Computed values

crystal; space group; case; method; remark; net magnetic moment μ [μB/atom]
Ba2CoO3; Immm; -; DFT-r2SCAN; -; 0.25
V3Cu; Pm-3n; -; DFT-PBEsol; -; 0.18
Sr2Mn2OS2F2; I4/mmm; -; DFT-HSE06; -; 0.00
NbIrTiAl; F-43m; -; MN15-L; not the ground state; 0.75
FeNbO4; F222; -; DFT-r2SCAN; -; 0.00
Co4Al2InGe; Pmmm; -; HSEsol; -; 0.39
NbCuCo4; F-43m; -; HSEsol; -; 1.06
Ag2RhCu; P4mm; -; DFT-PBEsol; -; 0.08
RuTiAl; I4mm; +2.25% shear strain between [110] and [001]; PBEsol+SOC; -; 0.24
TaCo3Zn2; P4/mmm; -; DFT-r2SCAN; -; 0.60
MnAl; Pm-3m; -1.6% biaxial strain in the (110) plane; rSCAN; -; 1.68
Sr2NiI6; C2/m; -; r²SCAN+rVV10; -; 0.22
Ba3FeBi2O9; P-3m1; +2.25% shear strain between [11-20] and [1-100]; HISS; -; 0.31
GdGaO3; R-3c; -; DFT-r2SCAN; -; 1.40
ScNb2Mn3; P4/mmm; at 2 GPa; DFT-r2SCAN; doubtful: the run may have ended in a false, metastable or unconverged electronic or spin state; 0.33
MnFe2Ni; I4/mmm; -; DFT-r2SCAN; doubtful: it relaxed to a cell whose proportions differ from the given one's by over 8%; 2.43
LaCr2SiGeC; P4mm; -; DFT-HSE06; -; 0.73
PtNi3O6; R3; +1% biaxial strain in the (0001) plane; DFT-r2SCAN; -; 0.00
FePtNi2N; P4/mmm; -; rev-vdW-DF2+SOC; not the ground state; 0.00
BaRhCl6; R-3m; -; DFT-r2SCAN; -; 0.12
NbNiCo4; F-43m; -; DFT-HSE06; -; 1.13
K2CoF2Br2; C2/m; +2% biaxial strain in the (001) plane, other dimensions held; DFT-PBEsol; -; 0.43
VTi2Se6; R-3; -; DFT (LDA); -; 0.11
Ir3Co; Pm-3m; on the lattice of Ir3Rh; DFT-r2SCAN; -; 0.75